According to CCSD(T)//ωB97X-D3(BJ), the gas-phase DEA reaction IrOCl4 + e⁻ → IrCl4 + O⁻ (remark: not checked against measurements; some of this molecule's thresholds have a large triples correction) has a thermochemical reaction threshold ΔE(0 K) of 1.73 eV. At the HSE06 level, the point defect As<sub>S</sub> in sphalerite (zinc monosulfide) (remark: the host's gap may be too narrow; not checked against measurements) shows a trap level E<sub>t</sub> − E<sub>v</sub> (+1/0) of 0.48 eV, a trap depth E<sub>c</sub> − E<sub>t</sub> (+1/0) of 2.90 eV, a trap level E<sub>t</sub> − E<sub>v</sub> (0/-1) of 1.10 eV and a trap depth E<sub>c</sub> − E<sub>t</sub> (0/-1) of 2.27 eV. According to r2SCAN+rVV10, a C atom (in C2H5Zn; bonded to 2 H, C and Zn) of the adsorbed product of the step ZnEt2 → ZnEt* + Et* on Ru(0001), with a quarter layer of O in hcp hollows (2×2) (coverage 0.99 per nm²) (remark: the product may have lower forms) has a C–H bond length of 1.09 Å, a bonded C–C distance of 1.53 Å, a C–Zn bond length of 1.95 Å and a vertical offset Δz from the highest non-H atom of the pre-adsorption surface of 2.9 Å. At the a collision-limit estimate on ωB97M-V//PBE0-D3(BJ) level, the gas-phase reaction Zr(OtBu)4 → Zr(OtBu)3 + OtBu (remark: not checked against measurements) shows a common logarithm of an upper bound on the high-pressure-limit rate constant in s⁻¹ at 200 °C of -33.9, a common logarithm of an upper bound on the high-pressure-limit rate constant in s⁻¹ at 300 °C of -24.5 and a common logarithm of an upper bound on the high-pressure-limit rate constant in s⁻¹ at 400 °C of -17.9.